DFT results

DFT (PBEsol) gives trigonal MgSnN2 (magnesium tin nitride) (space group P3m1) (at 20 GPa) a lowest optical phonon at the zone centre (negative if imaginary) of 110.0 cm⁻¹.